Compound & Case & Method & Remark & Result \\
\hline
α-quartz silica & complex of P on the Si site and As on the Si site, charge +1, spin 1/2, about C1 symmetry, nucleus: Si with 4 O at 1.60 to 1.64 Å, 3.19 Å from the atom with the most spin & HSE06 & this charge is never the stable one & spin density integrated over the atom's Voronoi cell 0.007 electrons; s-projected spin magnetization within the atom's PAW sphere 0.003 electrons; p-orbital spin population in the atom's PAW sphere 0.004 electrons; d-projected spin magnetization within the atom's PAW sphere 0.001 electrons \\
TiCpCl3 adsorbed on Si-terminated C54-TiSi2(111) precovered with 7.3 CH3 per nm² & periodic surface cell of 1.36 square nanometres & rev-vdW-DF2 & the surface itself rearranges; the layer rearranges into a lower form than its reference; may include a further rebuilding of the surface & maximum Ti-C bond length within the adsorbate 2.39 Å; r_max(C–C), adsorbate-internal bonds 1.42 Å; maximum Ti-Cl bond length within the adsorbate 2.26 Å \\
gas-phase dissociative ionization e⁻ + CH2FCH=CH2 → C2H3 + CH2F⁺ + 2 e⁻ & parent molecule: 3-fluoropropene & ωB97M-V//ωB97X-D3(BJ) & - & thermochemical onset at 0 K 13.29 eV \\
free-standing (100) slab of tetragonal (P42/nmc) HfO2 with 8 cation layers & 3.6 × 3.6 × 5.2 Å cell setting, -1.5% equibiaxial strain, adsorbate-free & r2SCAN+rVV10 & not checked against measurements; the film left that phase as it relaxed, and what it became depends on the search & effective CN in cation plane 1, numbered from the surface inward and averaged over both faces 5.7; effective CN in cation plane 2, numbered from the surface inward and averaged over both faces 6.7; effective CN in cation plane 3, numbered from the surface inward and averaged over both faces 6.5; effective CN in cation plane 4, numbered from the surface inward and averaged over both faces 6.6 \\